Simulation summary

compound	case	theory	remark	result
Ni(CH3CH(CH3)NCHCHNC(CH3)CH3)(iPr-dad) adsorbed on Ni(111)	iPr-dad: 1,4-diisopropyl-1,4-diazabutadiene	rev-vdW-DF2	this method missed its lab check	formation energy ΔE<sub>f</sub> with respect to solid nickel and gaseous CH<sub>4</sub>, NH<sub>3</sub> and H<sub>2</sub> 12.81 eV
Ir(111) with adsorbed CH<sub>3</sub>CC	-	r2SCAN+rVV10//rev-vdW-DF2	the same calculation in rev-vdW-DF2 missed its lab check	ΔE<sub>form</sub> (ref. CH<sub>4</sub>(g) and H<sub>2</sub>(g)) 2.94 eV
Ta(CO)<sub>4</sub> on N-terminated ε-TaN(10-11)	-	rev-vdW-DF2	this method missed its lab check	formation energy ΔE<sub>f</sub> with respect to solid tantalum and gaseous CH<sub>4</sub>, H<sub>2</sub>O and H<sub>2</sub> 3.54 eV
Ti(cyclo[CCHCHCHCH])(CH3)2Cp adsorbed on Al-terminated Al3Ti(110)	-	RPBE//rev-vdW-DF2	the same calculation in rev-vdW-DF2 missed its lab check	reaction energy of formation from solid titanium, gaseous CH<sub>4</sub> and gaseous H<sub>2</sub> 14.07 eV